{"formula": "TiNbMo5", "sg": "Fmm2", "xc": "GGA-PBEsol", "volume [Å³ per atom]": 15.7}
{"formula": "CrP2", "sg": "P-6m2", "xc": "r²SCAN", "volume [Å³ per atom]": 14.4}
{"formula": "CoAuCu2In8", "sg": "I4/mmm", "xc": "GGA-PBEsol", "density of states within about 0.4 eV of the Fermi level [states/eV per atom]": 0.472}
{"formula": "InGa4N5", "sg": "Cm", "case": "at 3 GPa", "xc": "r²SCAN", "volume [Å³ per atom]": 12.0}
{"formula": "CoPtNi2", "sg": "P4/mmm", "xc": "rSCAN", "density of states within about 0.2 eV of the Fermi level [states/eV per atom]": 0.920, "spin polarisation near the Fermi level [%]": -66.41, "largest spin moment on one atom [μB]": 2.070}
{"formula": "LiMgFeO3", "sg": "Imm2", "case": "-1.5% uniaxial strain parallel to [001]", "xc": "LMBJ", "magnetic moment [μB per atom]": 0.00}
{"formula": "Ga2SiO5", "sg": "Pnma", "case": "at a pressure of 3 GPa", "xc": "HSE", "computed band gap [eV]": 5.55}
{"formula": "InB3P3As", "sg": "Cm", "case": "at a pressure of 6 GPa", "xc": "GGA-PBEsol", "density of states within about 0.2 eV of the Fermi level [states/eV per atom]": 0.083}
{"formula": "CdBAsO5", "sg": "P3121", "case": "on the lattice of CaBAsO5", "xc": "HSE", "computed smallest direct gap [eV]": 3.166}
{"formula": "BaCr2O5", "sg": "Pmmn", "case": "+1.5% uniaxial strain parallel to [001]", "xc": "DFT-LDA", "magnetic moment [μB per atom]": 0.00}
{"formula": "W2CrMn", "sg": "Fm-3m", "xc": "PBEsol+SOC", "density of states within about 0.2 eV of the Fermi level [states/eV per atom]": 0.889}
{"formula": "Ta2Mo2S7Te", "sg": "P3m1", "xc": "rev-vdW-DF2", "density of states within about 0.4 eV of the Fermi level [states/eV per atom]": 0.372}
{"formula": "Sc2PdPt", "sg": "P4/mmm", "xc": "r²SCAN", "density [g/cm³]": 9.105, "mean distance to the nearest neighbour [Å]": 2.848, "mean distance from the Pt site to its 14 nearest neighbours [Å]": 3.035}
{"formula": "Cs2MoI6", "sg": "P-3m1", "case": "on the lattice of Cs2UI6", "xc": "PBEsol+SOC", "magnetic moment [μB per atom]": 0.22}
{"formula": "SrTaBr7", "sg": "P2_1/m", "xc": "HSE", "remark": "doubtful: the cells may differ in a second way, such as a distortion that only some of them made, so their differences needn't come from the stated change", "computed smallest direct gap [eV]": 2.291}
{"formula": "HfTiAg", "sg": "P4/nmm", "xc": "vdW-DF", "remark": "doubtful: it includes the strain energy of another functional's geometry", "formation energy [eV per atom]": 0.03}